Computed values

* Sc3Ni4Si2B2 (Immm): DFT-PBE formation energy -0.65 eV per atom
* KLiSi2O5 (P2_1, #4): DFT-r2SCAN formation energy -2.78 eV per atom
* Rb2TlAlF6 (Fm-3m): DFT-r2SCAN formation energy -3.18 eV per atom
* K3LaBi2 (I-42d, #122): r²SCAN+rVV10 formation energy -0.68 eV per atom
* SrZnB2O5 (Pc, #7): DFT-PBE formation energy -2.38 eV per atom
* Ce2YbHfO6 (P2_1/c, #14): r²SCAN+U formation energy -3.75 eV per atom
* Li2FeS2 (C2/m, #12): DFT-r2SCAN formation energy -1.00 eV per atom
* LiPbIF2 (P4mm): r²SCAN+rVV10 formation energy -2.18 eV per atom
* LiBeH3 (P2_1, #4): DFT-r2SCAN formation energy -0.25 eV per atom
* Ti2BeGe2 (P4/mbm): DFT-r2SCAN formation energy -0.35 eV per atom
* ZnB2S4 (Pc, #7): DFT-r2SCAN formation energy -0.58 eV per atom
* CsCoAuAs (P4/nmm, #129): DFT-r2SCAN formation energy -0.32 eV per atom